{"compound": "NiPt2Cu", "space_group": "I4/mmm", "method": "DFT-r2SCAN", "formation enthalpy [eV per atom]": -0.16}
{"compound": "Na3Sr2MoO6", "space_group": "C2/m", "method": "r2SCAN+U", "formation enthalpy [eV per atom]": -2.32}
{"compound": "Pt3In", "space_group": "P6_3/mmc", "method": "DFT-r2SCAN", "formation enthalpy [eV per atom]": -0.38}
{"compound": "Zr3Au2Al4", "space_group": "C2/m", "method": "DFT-r2SCAN", "formation enthalpy [eV per atom]": -0.64}
{"compound": "Cu2Mg(PO4)2", "space_group": "P1", "method": "r2SCAN+U", "formation enthalpy [eV per atom]": -2.16}
{"compound": "BaCa3Mg2", "space_group": "P4/mmm", "method": "DFT-r2SCAN", "formation enthalpy [eV per atom]": -0.03}
{"compound": "CoMn3O8", "space_group": "R-3m", "method": "r2SCAN+U+rVV10", "formation enthalpy [eV per atom]": -1.53}
{"compound": "Ti3CoAl3Si2", "space_group": "P-62m", "method": "DFT-r2SCAN", "formation enthalpy [eV per atom]": -0.56}
{"compound": "ZrRu3B2", "space_group": "P6/mmm", "method": "DFT-r2SCAN", "formation enthalpy [eV per atom]": -0.50}
{"compound": "Ga2Te2Se", "space_group": "Cc", "method": "r2SCAN+rVV10", "formation enthalpy [eV per atom]": -0.46}
{"compound": "NbSn2", "space_group": "Fddd", "method": "DFT-r2SCAN", "formation enthalpy [eV per atom]": -0.11}
{"compound": "CsRbThCl6", "space_group": "P-31c", "method": "r2SCAN+rVV10", "formation enthalpy [eV per atom]": -2.47}
{"compound": "K5BiCl8", "space_group": "I-4", "method": "r2SCAN+rVV10", "formation enthalpy [eV per atom]": -2.00}
{"compound": "AgZn(SO4)2", "space_group": "C2/m", "method": "DFT-r2SCAN", "formation enthalpy [eV per atom]": -1.28}
{"compound": "Ra3Ta2O8", "space_group": "R-3m", "method": "DFT-r2SCAN", "formation enthalpy [eV per atom]": -3.17}
{"compound": "CrI3", "space_group": "C2/m", "method": "r2SCAN+U+rVV10", "formation enthalpy [eV per atom]": -0.57, "experimental value": "CrI3 (P3121): formation enthalpy = -205 kJ/mol (298.15 K)"}